antimony(III) selenide (Pnma, #62), 2D sheet, 1 layer
functional: PET-OMat-S (machine-learned potential)
remark: doubtful: it includes the strain energy of another functional's geometry
formation energy from the elements: -0.2 eV per atom

GaB3P4 (P-43m, #215)
functional: DFT (LDA)
remark: doubtful: it includes the strain energy of another functional's geometry
formation energy from the elements: -0.2 eV per atom

WVSe3S, 2D sheet
functional: PET-OMat-S (machine-learned potential)
formation energy from the elements: -0.7 eV per atom

GeSi2C2Sn (Cm, #8)
functional: DFT (PBEsol)
formation energy from the elements: 0.3 eV per atom

Cu2Sb2Se5 (P-3m1, #164), 2D sheet, 1 layer
functional: PBE+D3(BJ)
formation energy from the elements: -0.1 eV per atom

YMnSi (P4/nmm, #129)
functional: SevenNet-l3i5 (machine-learned potential)
formation energy from the elements: -0.6 eV per atom

GeSiO4 (C2, #5)
functional: DFT (PBEsol)
formation energy from the elements: -2.3 eV per atom

WMoS4 (Pm, #6)
functional: PET-OMat-S (machine-learned potential)
remark: doubtful: it includes the strain energy of another functional's geometry
formation energy from the elements: -0.8 eV per atom

MnCoAs (P-62m, #189)
functional: DFT (PBE)
remark: doubtful
formation energy from the elements: -0.3 eV per atom

HfSnSi2O8 (I-4m2, #119)
functional: r2SCAN+rVV10
remark: doubtful: it includes the strain energy of another functional's geometry
formation energy from the elements: -3.0 eV per atom

Pb2HfTiO6 (P4/mmm, #123)
functional: r2SCAN+rVV10
remark: doubtful: it includes the strain energy of another functional's geometry
formation energy from the elements: -2.7 eV per atom

Sc2AlN3 (C2/m, #12)
functional: PET-MAD-S 1.6 (machine-learned potential)
formation energy from the elements: -1.9 eV per atom

SnSSe (P21/m, #11)
functional: PET-OMAD-S+D3(BJ) (machine-learned potential)
formation energy from the elements: -0.5 eV per atom

TaMo3S4Se4 (P3m1)
functional: rev-vdW-DF2
formation energy from the elements: -0.9 eV per atom

MoTaO4 (P-421m, #113)
functional: DFT (LDA)
formation energy from the elements: -2.7 eV per atom

V2PAsS6 (Cm)
functional: PET-OMat-S (machine-learned potential)
remark: doubtful: it includes the strain energy of another functional's geometry
formation energy from the elements: -0.5 eV per atom